Computed values

With AM05, we obtain for orthorhombic ordered PtIn$_{1.5}$Al$_{0.5}$ (Cmmm) a D(E) averaged from about 0.4 eV below to about 0.4 eV above E$_F$ of 0.394 states/eV per atom. Calculations on TiSiC2 (P3m1) with r2SCAN yield a D(E) averaged from about 0.4 eV below to about 0.4 eV above E$_F$ of 0.411 states/eV per atom. Calculations on orthorhombic PbV$_3$O$_8$ (Cmmm) with PBEsol yield a D(E) averaged from about 0.4 eV below to about 0.4 eV above E$_F$ of 0.431 states/eV per atom, a spin polarization near E$_F$ of 55.45 % and a highest spin moment of any atom of 0.636 μ_B. With r²SCAN+rVV10, we obtain for trigonal Al$_4$N$_3$P (P3m1) (remark: doubtful) a D(E) averaged from about 0.4 eV below to about 0.4 eV above E$_F$ of 0.293 states/eV per atom. Calculations on Nb2CN (Pm) with r2SCAN yield a D(E) averaged from about 0.4 eV below to about 0.4 eV above E$_F$ of 0.342 states/eV per atom. With LAK, we obtain for monoclinic W$_6$C$_5$ (C2/m) a D(E) averaged from about 0.4 eV below to about 0.4 eV above E$_F$ of 0.308 states/eV per atom. Calculations on cubic vanadium monoxide (+3% biaxial strain in the (110) plane) with r2SCAN yield a D(E) averaged from about 0.4 eV below to about 0.4 eV above E$_F$ of 0.226 states/eV per atom and a highest spin moment of any atom of 2.426 μ_B. Calculations on monoclinic HfWTi$_2$O$_8$ (Cm) with PBEsol yield a D(E) averaged from about 0.4 eV below to about 0.4 eV above E$_F$ of 0.337 states/eV per atom. Calculations on orthorhombic CuSi$_4$ (Ccce) with PBEsol yield a D(E) averaged from about 0.4 eV below to about 0.4 eV above E$_F$ of 0.327 states/eV per atom. With PBEsol, we obtain for Y-123 (YBa$_2$Cu$_3$O$_7$) (+1.5% shear strain between [010] and [100]) a D(E) averaged from about 0.4 eV below to about 0.4 eV above E$_F$ of 0.313 states/eV per atom, an energy relative to the unstrained structure of 0.833 meV per atom and a stress in shear of 1.350 GPa. With PBE, we obtain for Ta5P6 (P63/mcm) (+1% uniaxial strain along [11-20]) a D(E) averaged from about 0.4 eV below to about 0.4 eV above E$_F$ of 0.419 states/eV per atom, an energy relative to the unstrained structure of 0.905 meV per atom and a uniaxial stress (tension positive) of 1.845 GPa. With PBEsol, we obtain for monoclinic ordered Si$_{0.5}$Ge$_{0.25}$Sn$_{0.25}$ (Cm) (+1% biaxial strain in the (001) plane, other dimensions held) a D(E) averaged from about 0.4 eV below to about 0.4 eV above E$_F$ of 0.096 states/eV per atom, an energy relative to the unstrained structure of 2.336 meV per atom and an average of the two in-plane principal stresses (tension taken as positive) of 1.672 GPa. With revPBE, we obtain for monoclinic ZrAl$_5$C$_6$ (C2/m) a D(E) averaged from about 0.4 eV below to about 0.4 eV above E$_F$ of 0.522 states/eV per atom. With AM05, we obtain for trigonal NbSiC$_2$ (P3m1) a D(E) averaged from about 0.4 eV below to about 0.4 eV above E$_F$ of 0.412 states/eV per atom. Calculations on rhombohedral MnFe$_2$Ge (R-3m) with PBE (remark: doubtful) yield a D(E) averaged from about 0.4 eV below to about 0.4 eV above E$_F$ of 0.779 states/eV per atom and a highest spin moment of any atom of 2.543 μ_B. With PBEsol, we obtain for trigonal GeCdZnO$_3$ (P3m1) a D(E) averaged from about 0.4 eV below to about 0.4 eV above E$_F$ of 0.109 states/eV per atom. Calculations on Nb2TiTaO8 (Cm) (on the lattice of Nb2TiVO8) with r2SCAN yield a D(E) averaged from about 0.4 eV below to about 0.4 eV above E$_F$ of 0.155 states/eV per atom. With PBEsol, we obtain for Magnéli phase V5O9 (P-1) (+2.4% biaxial strain in the (001) plane, other dimensions held) a D(E) averaged from about 0.4 eV below to about 0.4 eV above E$_F$ of 0.555 states/eV per atom, a spin polarization near E$_F$ of 85.50 %, a highest spin moment of any atom of 1.256 μ_B, an energy relative to the unstrained structure of 16.54 meV per atom and an average of the two in-plane principal stresses (tension taken as positive) of 10.79 GPa. Calculations on monoclinic FeCoSn$_2$ (P2/m) with PBE yield a D(E) averaged from about 0.4 eV below to about 0.4 eV above E$_F$ of 0.884 states/eV per atom, a spin polarization near E$_F$ of -41.45 % and a highest spin moment of any atom of 1.610 μ_B. With r2SCAN, we obtain for orthorhombic ordered Ta$_{0.25}$Nb$_{0.75}$O$_2$ (Cmmm) a D(E) averaged from about 0.4 eV below to about 0.4 eV above E$_F$ of 0.328 states/eV per atom. Calculations on hexagonal Ti$_2$MoAlC$_2$ (P6$_3$mc) (-3% biaxial strain in the (11-20) plane) with r2SCAN yield a D(E) averaged from about 0.4 eV below to about 0.4 eV above E$_F$ of 0.323 states/eV per atom, an energy relative to the unstrained structure of 31.48 meV per atom and an average of the two in-plane principal stresses (tension taken as positive) of -13.99 GPa. Calculations on trigonal V$_2$Ti$_2$S$_7$Se (P3m1) with PBE+D3(BJ) yield a D(E) averaged from about 0.4 eV below to about 0.4 eV above E$_F$ of 0.442 states/eV per atom, a spin polarization near E$_F$ of 12.99 % and a highest spin moment of any atom of 0.655 μ_B. With PW91, we obtain for monoclinic AgS (C2/c) a D(E) averaged from about 0.4 eV below to about 0.4 eV above E$_F$ of 0.409 states/eV per atom. Calculations on rhombohedral AuVO$_2$ (R-3m) (no spin) with LDA yield a D(E) averaged from about 0.4 eV below to about 0.4 eV above E$_F$ of 0.669 states/eV per atom. Calculations on monoclinic InGaSeTe (Cm) with PBE+SOC yield a D(E) averaged from about 0.4 eV below to about 0.4 eV above E$_F$ of 0.397 states/eV per atom. Calculations on monoclinic Li$_2$Zn$_2$GaSb (Pm) (-3.6% biaxial strain in the (001) plane, other dimensions held) with r²SCAN+rVV10 yield a D(E) averaged from about 0.4 eV below to about 0.4 eV above E$_F$ of 0.135 states/eV per atom. Calculations on tetragonal VMnNiSi (I-4m2) (at 16 GPa) with PBE (remark: doubtful) yield a D(E) averaged from about 0.4 eV below to about 0.4 eV above E$_F$ of 1.124 states/eV per atom, a highest spin moment of any atom of 0.002 μ_B and a spin polarization near E$_F$ of 11.49 %. With LDA, we obtain for tetragonal BaPdO$_2$ (P4/mmm) (remark: doubtful) a D(E) averaged from about 0.4 eV below to about 0.4 eV above E$_F$ of 0.471 states/eV per atom. With LDA, we obtain for monoclinic TiNbWN$_3$ (Pm) a D(E) averaged from about 0.4 eV below to about 0.4 eV above E$_F$ of 0.236 states/eV per atom. With PBE+SOC, we obtain for cubic SnSTe (F-43m) a D(E) averaged from about 0.4 eV below to about 0.4 eV above E$_F$ of 0.319 states/eV per atom. With LDA (VWN), we obtain for hexagonal HfZr$_5$N$_6$ (P-6m2) a D(E) averaged from about 0.4 eV below to about 0.4 eV above E$_F$ of 0.264 states/eV per atom. With r2SCAN, we obtain for orthorhombic Hf$_3$Ni$_2$Si$_3$ (Cmcm) (+1.6% biaxial strain in the (010) plane, other dimensions held) a D(E) averaged from about 0.4 eV below to about 0.4 eV above E$_F$ of 0.488 states/eV per atom, an energy relative to the unstrained structure of 9.379 meV per atom and an average of the two in-plane principal stresses (tension taken as positive) of 6.145 GPa.